Computed values

formula & space group & case & method & remark & result \\
\hline
nickel disilicide & Pnnm & using the PtSi2 cell parameters & TM & - & density of states within about 0.2 eV of the Fermi level 0.397 states/eV per atom \\
Ag6InSn & Fm-3m & - & r²SCAN & - & density of states within about 0.2 eV of the Fermi level 0.285 states/eV per atom \\
Nb-V-Mo compound NbVMo2 & Fm-3m & - & OFR2 & - & density of states within about 0.2 eV of the Fermi level 0.671 states/eV per atom; mean Fermi velocity 6.677 10⁵ m/s \\
MgLuNi2P2 & P-3m1 & on the lattice of MgLaNi2P2 & HSE06 & - & density of states within about 0.2 eV of the Fermi level 0.455 states/eV per atom \\
titanium nickel hydride (Ti2NiH2) & I4/mmm & - & WC & - & density of states within about 0.2 eV of the Fermi level 0.924 states/eV per atom \\
sodium molybdenum bromide (Na2MoBr6) & R-3 & - & LDA & - & density of states within about 0.2 eV of the Fermi level 0.618 states/eV per atom; spin polarisation near the Fermi level 100 %; largest spin moment on one atom 1.611 μB \\
Cs-Rb-Hg-Bi compound CsRbHg2Bi2 & P4mm & - & PBEsol & - & density of states within about 0.2 eV of the Fermi level 0.371 states/eV per atom; shear modulus (Hill average) 6.40 GPa; Young's modulus (Hill average) 16.82 GPa; elastic constant C11 25.77 GPa; elastic constant C12 7.73 GPa; elastic constant C13 12.01 GPa \\
Mo-Cu-Al compound MoCuAl4 & P4/mmm & - & MGGAC & - & density of states within about 0.2 eV of the Fermi level 0.440 states/eV per atom \\
Ba-Y-Li-Ag compound Ba2Y2LiAg3 & I4mm & - & HISS & - & density of states within about 0.2 eV of the Fermi level 0.768 states/eV per atom \\
BaCuGaSn2 & I4mm & on the lattice of BaPtGaSn2 & r²SCAN & - & density of states within about 0.2 eV of the Fermi level 0.332 states/eV per atom; Drude plasma energy (mean over directions) 5.292 eV; Drude plasma energy (in the basal plane) 5.932 eV; Drude plasma energy (along c) 3.695 eV; resistivity times mean free path, ρλ (mean over directions) 16.37 10⁻¹⁶ Ω m²; resistivity times mean free path, ρλ (in the basal plane) 13.47 10⁻¹⁶ Ω m² \\
A15 Nb3Si & - & ε_[110] = +0.5%, uniaxial & r²SCAN & - & density of states within about 0.2 eV of the Fermi level 1.294 states/eV per atom; energy relative to the unstrained cell 0.256 meV/atom; uniaxial stress, positive in tension 0.984 GPa \\
Mg-Rh-Al compound MgRh2Al & P4/mmm & - & PBEsol & - & density of states within about 0.2 eV of the Fermi level 0.299 states/eV per atom; mean Fermi velocity 7.246 10⁵ m/s; shear modulus (Hill average) 97.93 GPa; Young's modulus (Hill average) 247.0 GPa; elastic constant C11 310.3 GPa; elastic constant C12 93.53 GPa \\
Ti-Cd compound Ti2Cd & P6_3/mmc & - & HISS & doubtful: the run may have ended in a false, metastable or unconverged electronic or spin state & density of states within about 0.2 eV of the Fermi level 0.294 states/eV per atom; spin polarisation near the Fermi level 11.98 %; largest spin moment on one atom 1.792 μB \\
Ca-La-Ir compound CaLaIr & P3m1 & using the SrLaIr cell parameters & PBEsol & - & density of states within about 0.2 eV of the Fermi level 0.504 states/eV per atom; mean Fermi velocity 3.070 10⁵ m/s; Drude plasma energy (mean over directions) 2.083 eV; Drude plasma energy (in the basal plane) 2.056 eV; Drude plasma energy (along c) 2.137 eV; resistivity times mean free path, ρλ (mean over directions) 40.96 10⁻¹⁶ Ω m² \\
niobium copper germanide (Nb2CuGe) & P4/mmm & - & rSCAN & - & density of states within about 0.2 eV of the Fermi level 0.396 states/eV per atom; mean Fermi velocity 5.600 10⁵ m/s \\
V-Pt-Al compound VPt2Al & Fm-3m & using the VNi2Al cell parameters & PBEsol & - & density of states within about 0.2 eV of the Fermi level 1.102 states/eV per atom; mean Fermi velocity 3.266 10⁵ m/s; spin polarisation near the Fermi level 15.81 % \\
NbB3 & R-3m & - & HSE06 & - & density of states within about 0.2 eV of the Fermi level 0.314 states/eV per atom; shear modulus (Hill average) 202.6 GPa; Young's modulus (Hill average) 479.0 GPa; elastic constant C11 568.0 GPa; elastic constant C12 96.59 GPa; elastic constant C13 128.9 GPa \\
quaternary Heusler MnCoNiSn & - & - & MS-PBEl & - & density of states within about 0.2 eV of the Fermi level 0.295 states/eV per atom; mean Fermi velocity 6.296 10⁵ m/s; spin polarisation near the Fermi level 13.78 %; largest spin moment on one atom 3.777 μB \\
Sc-Ag-Cu-Cd compound ScAgCuCd & F-43m & - & BEEF-vdW & - & density of states within about 0.2 eV of the Fermi level 0.720 states/eV per atom; mean Fermi velocity 4.606 10⁵ m/s \\
CaAg2 & Imma & +3% biaxial strain in the (010) plane, other dimensions held & PBEsol & - & density of states within about 0.2 eV of the Fermi level 0.376 states/eV per atom; energy relative to the unstrained cell 18.72 meV/atom; mean in-plane stress, positive in tension 4.121 GPa \\
Y4NO3 & Pm-3m & - & TPSS & - & density of states within about 0.2 eV of the Fermi level 0.283 states/eV per atom \\
CdCo3O4 & R-3m & - & PBEsol+SOC & not the ground state & density of states within about 0.2 eV of the Fermi level 1.212 states/eV per atom; largest spin moment on one atom 2.507 μB; largest orbital moment on one atom, in size 0.194 μB \\
tantalum selenide (Ta2Se) & P4/nmm & - & rVV10 & - & density of states within about 0.2 eV of the Fermi level 0.718 states/eV per atom \\
TaSi4GeC4 & Cm & - & HSE06 & - & density of states within about 0.2 eV of the Fermi level 0.193 states/eV per atom \\
Mg4RhCu & I422 & - & revTPSS & - & density of states within about 0.2 eV of the Fermi level 0.240 states/eV per atom \\
LiGaTe2 & I4/mcm & - & BEEF-vdW & - & density of states within about 0.2 eV of the Fermi level 0.071 states/eV per atom \\
niobium silicide (Nb3Si2) & P4/mbm & - & LDA & - & density of states within about 0.2 eV of the Fermi level 0.670 states/eV per atom \\
CuGeAsTe & R3m & using the CuSiAsTe cell parameters & r²SCAN+SOC & - & density of states within about 0.2 eV of the Fermi level 0.240 states/eV per atom; mean Fermi velocity 4.325 10⁵ m/s \\
TiSTe & P-6m2 & - & rVV10 & - & density of states within about 0.2 eV of the Fermi level 0.810 states/eV per atom; spin polarisation near the Fermi level 21.56 %; largest spin moment on one atom 0.141 μB \\
Ru2AuAl3 & P4/mmm & - & HSE06 & - & density of states within about 0.2 eV of the Fermi level 0.171 states/eV per atom \\
Ta5ZrCN2 & P3m1 & - & WC & - & density of states within about 0.2 eV of the Fermi level 0.380 states/eV per atom \\
Ta-Ru compound TaRu5 & P4/mmm & - & HSEsol+SOC & - & density of states within about 0.2 eV of the Fermi level 0.747 states/eV per atom \\